Calculated properties

Q: What does PET-OMAD-S (machine-learned potential) give for the (11-20) surface of In3Ga2P4Sb (R3m) (6.2 Å film)?
A: The surface energy is 0.60 J/m2.

Task: estimate the DFT-PBEsol result for Zn2Pd5Si(100) (#55) (film thickness 13.4 Å).
Answer: surface energy 1.60 J/m2

Q: What does BEEF-vdW give for Zn3Ca2(100) (#71) (film thickness 6.6 Å) (remark: doubtful: it includes the strain energy of another functional's geometry)?
A: The surface energy is 0.74 J/m2.

Task: estimate the SevenNet-l3i5 (machine-learned potential) result for Ru7Nb6(10-11) (#166) (film thickness 8.7 Å).
Answer: surface energy 2.15 J/m2

Q: What does hybrid DFT (HSE06) give for AlGa4Co5(101) (#123) (film thickness 11.1 Å) (remark: doubtful: it includes the strain energy of another functional's geometry)?
A: The surface energy is 1.18 J/m2.

Task: estimate the DFT (r2SCAN) result for PdSr3Ba(100) (#107) (film thickness 12.1 Å).
Answer: surface energy 0.39 J/m2

Q: What does DFT (LDA) give for Al2AsBi(110) (#122) (film thickness 6.4 Å)?
A: The surface energy is 0.75 J/m2.

Task: estimate the vdW-DF3-opt1 result for the (110) surface of Ti2TaBi (P4/mmm) (12.3 Å film) (remark: doubtful: it includes the strain energy of another functional's geometry).
Answer: surface energy 1.45 J/m2

Task: estimate the SG4 result for Zn3La2Mg3(11-20) (#160) (film thickness 5.0 Å) (remark: doubtful: it includes the strain energy of another functional's geometry).
Answer: surface energy 1.03 J/m2

Task: estimate the hybrid DFT (HSE06) result for AlCsTe2(100) (#140) (film thickness 9.0 Å).
Answer: surface energy 0.15 J/m2

Q: What does DFT (r2SCAN) give for Sn2In2Ag3(110) (#12) (film thickness 9.0 Å)?
A: The surface energy is 0.42 J/m2.

Task: estimate the PET-MAD-S 1.6 (machine-learned potential) result for Hf2Se3(010) (#11) (film thickness 7.3 Å).
Answer: surface energy 0.87 J/m2

Task: estimate the DFT (r2SCAN) result for the (0001) surface of Ir2Pt (P-3m1) (6.7 Å film).
Answer: surface energy 2.82 J/m2

Q: What does DFT (LDA) give for the (10-10) surface of V2W (P-3m1) (11.0 Å film) (remark: doubtful: it includes the strain energy of another functional's geometry)?
A: The surface energy is 3.25 J/m2.

Task: estimate the DFT (LDA) result for MnK2H6(110) (#225) (film thickness 8.6 Å) (remark: doubtful: it includes the strain energy of another functional's geometry).
Answer: surface energy 0.27 J/m2

Task: estimate the vdW-DF2 result for Ni2B(111) (#225) (film thickness 8.3 Å) (remark: doubtful: it includes the strain energy of another functional's geometry).
Answer: surface energy 1.38 J/m2

Task: estimate the r2SCAN-L result for the (110) surface of ScSeS (P-1) (11.5 Å film) (remark: doubtful: it includes the strain energy of another functional's geometry).
Answer: surface energy 0.64 J/m2

Q: What does hybrid DFT (HSE06) give for Ni2TbB2C(100) (#139) (film thickness 3.5 Å) (remark: doubtful: it includes the strain energy of another functional's geometry)?
A: The surface energy is 2.21 J/m2.

Task: estimate the DFT (LDA) result for Au2Zr3Hf(110) (#99) (film thickness 4.6 Å) (remark: doubtful: it includes the strain energy of another functional's geometry).
Answer: surface energy 2.09 J/m2

Q: What does HSE12s give for Ni8Sb(110) (#139) (film thickness 10.6 Å) (remark: doubtful: it includes the strain energy of another functional's geometry)?
A: The surface energy is 0.35 J/m2.

Q: What does DFT (LDA) give for the (110) surface of Rh2In5 (C2/m) (11.1 Å film) (remark: doubtful: it includes the strain energy of another functional's geometry)?
A: The surface energy is 1.30 J/m2.

Q: What does hybrid DFT (HSE06) give for Al5Co4Ta(101) (#123) (film thickness 8.3 Å) (remark: doubtful: it includes the strain energy of another functional's geometry)?
A: The surface energy is 3.03 J/m2.

Task: estimate the PET-OMat-S (machine-learned potential) result for ZnPdYb(001) (#62) (film thickness 11.7 Å).
Answer: surface energy 1.21 J/m2

Q: What does TM give for PdPtBa2(100) (#11) (film thickness 17.1 Å) (remark: doubtful: it includes the strain energy of another functional's geometry)?
A: The surface energy is 0.72 J/m2.